Crystal & Space group & System & Method & Result \\
\hline
chalcopyrite AIS & I-42d, No. 122 & ion: Ag, by: vacancy & the learned potential PET-MAD (on structures that it relaxed and DFT didn't) & migration barrier for Ag by vacancies, by a learned potential 0.53 eV; migration barrier for Ag by vacancies in all three directions, by a learned potential 0.53 eV \\
AgGeInS₄ & No. 82 & ion: Ag, by: vacancy & the learned potential PET-MAD (on structures that it relaxed and DFT didn't) & migration barrier for Ag by vacancies, by a learned potential 0.50 eV \\